Computed values

Ni₂GeO₄ [Fd3̄m, cubic]
functional: Boltzmann equation in the hybrid HSE06
relative coherence contribution to the lattice thermal conductivity at room temperature (BTE, HSE06): 2.00 %
mean frequency-normalised phonon linewidth at room temperature from HSE06 Boltzmann transport: 1.10 %

SrNdGaO₄ [I4mm, tetragonal]
functional: r²SCAN
ρ: 6.68 g/cc
decomposition energy ΔEd (compound minus competing phases): 4 meV/atom

(100)-oriented CdP₂ surface [Pna2₁, orthorhombic]
functional: r²SCAN
γ_surf: 0.49 J/m^2

(112)-oriented La₂Sn₃Bi₃ surface [Pmmm, orthorhombic]
functional: r2SCAN+rVV10
work function φ: 3.84 eV

VAlB [Cmcm, orthorhombic]
functional: r2SCAN, harmonic
highest lattice vibrational frequency from the r2SCAN meta-GGA: 858 cm^-1
lowest r2SCAN phonon frequency at zone-boundary points q = G/2 (negative if imaginary): 133 cm^-1
ratio of the frequencies just above and just below the lowest phonon gap in r2SCAN (1 for a gapless spectrum): 1.08
volumetric heat capacity at 298 K in the harmonic approximation (r2SCAN): 2.795 MJ/(m³·K)

Nb₆AlSn [Pm3̄, cubic]
functional: r²SCAN
formation energy per atom: -0.22 eV atom⁻¹

(001)-oriented RbAuS₃ surface [C2/c, monoclinic]
functional: r²SCAN
γ_surf: 0.12 J/m^2

K₂Th₂S₅ [Cmce, orthorhombic]
functional: r2SCAN+rVV10
calculated energy band gap: 1.54 eV

CaBi₄O₉ [P2/c, monoclinic]
functional: DD-RSH-CAM with spin-orbit coupling
calculated energy band gap: 2.71 eV

Sm2MnRhO6 [P21/c]
functional: r²SCAN
formation energy per atom: -2.69 eV atom⁻¹

Hf₂Ni [I4/mcm, tetragonal]
functional: r²SCAN
net magnetic moment μ: 0.00 μB/atom

LiV₄O₁₀ [P1, triclinic]
functional: r2SCAN+U
Λ50 (r2SCAN+U phonon BTE, 300 K): 7.9 nm
Γ_4ph/Γ_total of heat-carrying phonons at room temperature (r2SCAN+U, BTE): 17.4 %

Sc₄SbTe₃ [P6₃/mmc, hexagonal]
functional: r2SCAN+D4
second-highest principal plasma energy divided by the highest: 1
solar absorptance αs (flat surface): 60 %

Cu₂SnSe₂S [Cc, monoclinic]
functional: r²SCAN
formation energy per atom: -0.37 eV atom⁻¹

Bi₂SeS₂ [R3̄m, rhombohedral]
functional: HSE06
calculated Eg (direct): 1.88 eV
calculated band gap with SOC: 0.94 eV
ρ: 6.22 g/cc
decomposition energy ΔEd (compound minus competing phases): 35 meV/atom

Ni4Cu3Si [I4/mmm]
functional: r²SCAN
calculated energy band gap: 0.00 eV

Ti2GeSi3 [Amm2]
functional: r²SCAN
calculated energy band gap: 0.00 eV

Ca₃Sc₂Ge₃O₁₂ [Ia3̄d, cubic]
functional: r²SCAN
net magnetic moment μ: 0.00 μB/atom

CuTiO3 [P-1]
functional: Boltzmann equation in r2SCAN+U
remark: without scattering by spins
κL,max/κL,min at room temperature from the r²SCAN+U phonon BTE: 2.18
r2SCAN+U BTE phonon thermal conductivity κph in the direction of poorest heat conduction at room temperature: 4.65 W m-1 K-1
directionally averaged κL at room temperature (BTE, r2SCAN+U): 8.05 W m-1 K-1

Ca(N₃)₂ [Fddd, orthorhombic]
functional: r2SCAN with independent particles and HSE06's gap
Vd: 24.1
spread in the absorption edge across light polarizations: 0.14 eV
ion-clamped dielectric constant within the independent-particle approximation (IPA): 3.71
maximum theoretical power conversion efficiency (PCE) of a solar absorber layer 500 nm thick: 0.0 %
absorption coefficient at 589 nm: 0.00 per μm

Ho2O2S [P-3m1]
functional: r2SCAN+rVV10
ρ: 8.20 g/cc
decomposition energy ΔEd (compound minus competing phases): -115 meV/atom
experiment: density 8.02 g/cm³ (X-ray)

orthorhombic MgSiN₂ [Pna2₁, orthorhombic], temperature: 300, mass of: Si, mass: 72.6
functional: Boltzmann equation in the hybrid HSE06, with Si's mass set to 72.6
relative coherence contribution to the lattice thermal conductivity at room temperature (BTE, HSE06, mass of one element modified): 0.50 %
Γ_4ph/Γ_total of heat-carrying modes (300 K, BTE, HSE06, modified mass for one element): 1.9 %
phonon mean free path at 50% cumulative lattice thermal conductivity at room temperature (BTE, HSE06, one element's mass changed): 230.1 nm
a-axis phonon thermal conductivity κph at room temperature from HSE06 Boltzmann transport with one element's mass artificially changed: 57.40 W m-1 K-1
κph,b (300 K, HSE06 BTE, modified mass for one atomic species): 64.79 W m-1 K-1
κ_lat,c (300 K, BTE, HSE06, mass substitution on one element): 65.78 W m-1 K-1

(001)-oriented TiVCu surface [P4/nmm, tetragonal]
functional: r²SCAN
γ_surf: 2.06 J/m^2

(101)-oriented Sb₂S₃ surface [Pnma, orthorhombic]
functional: r2SCAN+rVV10
γ_surf: 0.29 J/m^2

Li₄Ca₂MgSi₂N₆ [C2/m, monoclinic]
functional: r2SCANh
static relative permittivity: 17.2

MnIn₂F₆ [Pnma, orthorhombic]
functional: r2SCAN+U
maximum magnetic moment on an individual atom: 4.24 Bohr magnetons
volume magnetization μ0M: 0.00 T
ferromagnetic stabilization energy relative to the lowest competing magnetic order: -4 meV per magnetic atom

La₃BiO₆ [P2₁/c, monoclinic]
functional: r²SCAN
mean atomic volume: 21.0 Å3/atom

NbSiSb [P4/nmm, tetragonal]
functional: r²SCAN
mean atomic volume: 18.3 Å3/atom

Cu₂ZnGeSe₂S₂ [Pmn2₁, orthorhombic]
functional: perturbation theory (r2SCAN)
ε∞ (AMSET input): 8.7

zircon-type YAsO4 [I41/amd]
functional: r2SCAN+rVV10
shear modulus of elasticity: 60 GPa
E: 159 GPa

A-La₂O₃
functional: r²SCAN
electronic contribution to the dielectric constant from r2SCAN: 4.45
experiment: electronic permittivity 4 (from refractive index squared)

PrTl₂ [Cmmm, orthorhombic]
functional: Meep, on r2SCAN
wire-grid polarization extinction ratio (PER) at 365 nm: 24.7 dB
TM transmittance of the wire grid at 365 nm: 67 %